Q: What does SCAN give for a (10-10)-oriented Fe2P-type Pt<sub>2</sub>Ge surface (5.9 Å slab)?
A: The work function is 5.15 eV.

Q: What does PBE give for ordered HgS<sub>0.5</sub>Se<sub>0.5</sub> in P3m1, #156?
A: The computed gap between filled and empty levels is 0.000 eV.

Task: estimate the PBEsol result for the (11-20) surface of TaWN2 in P-6m2 (4.4 Å film).
Answer: work function 4.13 eV

Q: What does PBE give for WMoC in Pnc2, #30?
A: The density of states within about 0.4 eV of the Fermi level is 0.534 states/eV per atom.

Q: What does r2SCAN+rVV10 give for CuZnSTe in R3m?
A: The computed band gap is 0.00 eV.

Task: estimate the PBEsol result for HfGeTi<sub>2</sub>O<sub>8</sub> in P3, #143.
Answer: highest zone-centre vibration of the computed cell 1013 cm⁻¹ and energy of mixing from GeTiO4 and HfTiO4 in the P321 structure -22.15 meV/atom

Q: What does PBE+D3(BJ) give for Ga2TeSe in P63mc?
A: The hole mass (harmonic mean over directions) is 0.160 m_e.

Task: estimate the PBE result for a (010)-oriented CdSb-type ZnSb surface (7.8 Å slab) (remark: doubtful).
Answer: computed band gap 0.18 eV
In the lab, bulk ZnSb (orthorhombic, Pbca) shows a band gap of 0.5 eV (indirect).

Task: estimate the r2SCAN result for the (11-20) surface of CuCrS2 in R3m (6.9 Å film).
Answer: ionization potential 5.05 eV

Task: estimate the PBE result for the neutral nitrogen self-interstitial in Re<sub>2</sub>N in P6<sub>3</sub>/mmc, #194 (24-atom supercell, N-rich conditions) (remark: doubtful: it includes the strain energy of another functional's geometry).
Answer: formation energy 2.85 eV

Q: What does PBEsol give for a (100)-oriented RhCuAl<sub>4</sub> surface in I422, #97 (9.0 Å slab)?
A: The work function is 4.40 eV.

Task: estimate the PBE result for Si8GeCSn6 in Cm.
Answer: formation energy 0.31 eV per atom